First-principles data

Calculations on Hf-site Cr in monoclinic hafnia (charge +2, spin 1, about C1 symmetry, nucleus: Hf with 7 O at 2.01 to 2.29 Å, 3.93 Å from the atom with the most spin) with HSE06 hybrid DFT (remark: hardly checked against measurements for such a metal; a lower, rearranged state exists; the isotropic part lacks core polarization) yield a ¹⁷⁷Hf isotropic hyperfine parameter a_iso of -9.02 MHz and a dipolar ¹⁷⁷Hf hyperfine coupling constant T (A∥ = a_iso + 2T) of 0.29 MHz.